Simulation summary

Ba3AsP2 (P-62m, #189) by r2SCAN+rVV10 => magnetic moment 0.00 μB per atom
Sr3Ge2O7 (I4/mmm) by r2SCAN+rVV10 => magnetic moment 0.00 μB per atom
pyrite-type magnesium ditelluride by r2SCAN+rVV10 => magnetic moment 0.00 μB per atom
Cs2Zn3SnP4 (Ibam, #72) by r2SCAN+rVV10 => magnetic moment 0.00 μB per atom
Sc3MgIn4 (P4/mmm, #123) by DFT (r2SCAN) => magnetic moment 0.00 μB per atom
LuBi17Sc6O36 (P1, #1) by r2SCANh => magnetic moment 0.00 μB per atom
NdZn3As3 (Ama2, #40) by DFT (r2SCAN) (remark: 4f moments left out) => magnetic moment 0.00 μB per atom
BaCaTi2O6 (Amm2, #38) by hybrid DFT (HSE06) => magnetic moment 0.00 μB per atom